Crystal	Space group	System	Functional	Result	expt.
triclinic Zn8Ge6IrNbO24	P-1	without spin polarization	r²SCANh	volumetric mass density 7.10 g/cm3	-
Ba2Sr2Hf3Nb4O15	P4/mmm	-	r²SCAN	volumetric mass density 7.44 g/cm3; signed distance to the hull of all other phases (positive above) 18 meV/atom; cohesive energy per atom 6.88 eV/atom; density of states at the Fermi level 0.10 per eV per atom	-
tetragonal NaCoGa6	P4/mmm	-	r²SCAN	volumetric mass density 5.90 g/cm3; cohesive energy per atom 2.98 eV/atom; density of states at the Fermi level 0.359 per eV per atom	-
hexagonal Sc2AsS	P63/mmc	-	r²SCAN	volumetric mass density 4.21 g/cm3; signed distance to the hull of all other phases (positive above) 35 meV/atom; cohesive energy per atom 5.31 eV/atom; density of states at the Fermi level 0.47 per eV per atom	-
ScMn2N	P4/nmm	-	r²SCAN	volumetric mass density 5.41 g/cm3; signed distance to the hull of all other phases (positive above) 75 meV/atom; cohesive energy per atom 4.83 eV/atom; density of states at the Fermi level 0.36 per eV per atom	-
AuVMoO6	P21/m	-	r²SCAN+U	volumetric mass density 5.44 g/cm3	-
Hf3Sn2N2	P-3m1	-	r²SCAN	volumetric mass density 10.84 g/cm3; cohesive energy per atom 6.06 eV/atom; density of states at the Fermi level 0.709 per eV per atom	-
orthorhombic Mn3FeOs4	Amm2	-	r²SCAN	volumetric mass density 15.39 g/cm3; signed distance to the hull of all other phases (positive above) 51 meV/atom; cohesive energy per atom 5.84 eV/atom; density of states at the Fermi level 0.73 per eV per atom	-
orthorhombic MoGe2	Fddd	-	r²SCAN	volumetric mass density 8.72 g/cm3; signed distance to the hull of all other phases (positive above) 149 meV/atom; cohesive energy per atom 4.46 eV/atom; density of states at the Fermi level 0.08 per eV per atom	MoGe2 (β, MoSi2 type, I4/mmm): density 8.91 g/cm³ (X-ray)
CsV6Sb6	C2/m	-	r²SCAN+rVV10	volumetric mass density 6.32 g/cm3; cohesive energy per atom 3.96 eV/atom; density of states at the Fermi level 0.491 per eV per atom	-
rhombohedral TlSi9	R-3m	without spin polarization	r²SCAN+rVV10	volumetric mass density 3.58 g/cm3; cohesive energy per atom 4.52 eV/atom; density of states at the Fermi level 0.051 per eV per atom	-
rhombohedral Lu15Co16Ni17	R-3m	-	r²SCAN	volumetric mass density 11.01 g/cm3; signed distance to the hull of all other phases (positive above) 10 meV/atom; cohesive energy per atom 4.91 eV/atom; density of states at the Fermi level 0.66 per eV per atom	-